| Crystal | Space group | Method | Remark | top zone-centre optical mode [cm-1] |
|---|---|---|---|---|
| ordered ZnS0.75Se0.25 | P-4m2, no. 115 | DFT (r2SCAN) | without LO-TO splitting | 330 |